With OFR2, we obtain for RuMn$_{2}$Cr (Fm$\bar{3}$m, cubic) (remark: doubtful) an electronic density of states near the Fermi level (within about 0.2 eV) of 0.510 states/eV per atom, a Fermi velocity averaged over the Fermi surface of 2.317 10⁵ m/s, a spin polarization near the Fermi level of 76.39 % and a maximum site-projected spin moment of 3.190 μ_B.
Calculations on PdNa$_{2}$ClBr$_{3}$ (Amm2, orthorhombic) with r²SCAN yield an average volume per atom of 27.1 A^3/atom.
Calculations on NaRhTe2 (R-3m) with LDA (remark: doubtful: the gap is so narrow that the bands may be inverted) yield an electron band mass of 0.37 m0.
Calculations on L12 Pt$_{3}$Fe ((001)-plane biaxial strain: +1.6%) with PBEsol+DMFT (remark: not the ground state) yield a highest long-lived on-site d-electron moment in the paramagnetic (PM) phase of 2.930 μ_B and a max. instantaneous d moment of 3.064 μ_B.
With LDA, we obtain for Cs2RuBr5Cl (I4mm) a theoretical band gap of 0.00 eV.
Calculations on beryllia (BeO) (I4/m, tetragonal) with G0W0+BSE yield an E$_{b}$ (lowest direct exciton) of 0.776 eV, a lowest bright exciton energy of 8.948 eV and a refractive index at 589 nm including excitonic effects of 1.643. In the lab, BeO (phase not stated) shows a refractive index of 1.73 (at 589 nm, mean index). In the lab, BeO (wurtzite, P63mc) shows an exciton binding energy of 175 meV.
With PBEsol, we obtain for MgInZr8Cu2 (I4/mmm) an average volume per atom of 20.3 A^3/atom.
Calculations on Pt$_{2}$Co$_{3}$Fe (P2/m, monoclinic) with HISS (remark: doubtful: it relaxed to a cell whose proportions differ from the given one's by over 8%) yield a magnetization M of 1.86 Bohr magnetons per atom.
Calculations on scandium sesquiselenide (Sc$_{2}$Se$_{3}$) (Immm, orthorhombic) with PET-OMat-S (machine-learned potential) yield an average volume per atom of 24.8 A^3/atom.
With PBEsol, we obtain for In$_{2}$ZnLaAg (I4mm, tetragonal) (remark: without LO-TO splitting) a highest Γ-point phonon frequency of 216 cm⁻¹.
With BLYP, we obtain for LaBa (P$\bar{6}$m2, hexagonal) a formation energy per atom of 0.14 eV per atom.
With HSE06, we obtain for VGeAs (I4mm) a lowest Γ-point phonon frequency excluding acoustic modes (imaginary reported as negative) of 171.6 cm⁻¹.
With rVV10, we obtain for Pt$_{2}$TiSe$_{3}$Te$_{3}$ (P3m1, trigonal) (remark: without LO-TO splitting) a highest Γ-point phonon frequency of 254 cm⁻¹.
Calculations on BaSbO3 (R-3) (-1.5% biaxial strain in the (11-20) plane) with HSE06 yield a lattice constant c of 14.40 Å, a density ρ of 6.836 g/cm3, a mean nearest-neighbour (NN) spacing of 2.171 Å, a d$_{min}$(O–first shell) of 1.988 Å, a d$_{max}$ from O to its first coordination shell of 2.249 Å and an out-of-plane strain normal to (11$\bar{2}$0) of 1.379 %.
Calculations on SrCu (R-3m) (-1% uniaxial strain along [0001]) with PBEsol+D3(BJ) yield an electronic density of states near the Fermi level (within about 0.2 eV) of 0.564 states/eV per atom and a Fermi velocity averaged over the Fermi surface of 4.869 10⁵ m/s.
Calculations on strontium trisulfide (SrS$_{3}$) (P$\bar{4}$2$_{1}$m, tetragonal) with WC yield an electron band mass of 0.56 m0.